Computed values

At the DFT (r2SCAN) level, an O atom (bonded to 2 In, 1 Ga and 1 Zn; 3.07 Å from the defect) at an O vacancy holding two H (charge 0; as two H on metals; the missing O was bonded to 2 In and 1 Ga; nearest metals Ga at 1.9 Å, In at 2.0 Å, In at 2.5 Å, Zn at 3.1 Å and Ga at 3.4 Å) in amorphous InGaZnO$_4$ quenched at 3 K/ps (remark: not checked against measurements; a learned potential made the glass; with the core hole its sign may differ) shows an O 1s XPS binding energy shift (initial-state approximation) referenced to the mean of all O sites in the defect-free film of -0.07 eV and an initial-state O 1s core-level binding energy shift relative to the same atom in the defect-free structure of -0.04 eV.